[rev-vdW-DF2//r2SCAN+rVV10] hydroxylated α-Al2O3(0001) with 15.3 × 10¹⁴ bridging OH cm⁻², after replacing 0.7 × 10¹⁴ OH cm⁻² by Cl, reaction OH(surface) + HCl(g) → Cl(surface) + H2O(g), cell area 1.37 nm² (remark: not checked against measurements): mean reaction energy between zero coverage and this coverage = 0.32 eV